First-principles data

orthorhombic LiCaVO4 in I212121, gap: own, wavelength: 589, thickness: 500 by r²SCAN+U => 589 nm birefringence 0.097, Abbe number V_d 17.6